Calculated properties

Nb2CoIr3 (R-3m) by LDA (VWN) → total magnetic moment per atom 0.00 μB per atom
CdHgS2 (I-42d), +1% (100) biaxial strain by hybrid DFT (HSE06) → calculated smallest direct gap 1.159 eV, strain-induced change in total energy 0.784 meV per atom, average in-plane stress (tensile positive) 0.487 GPa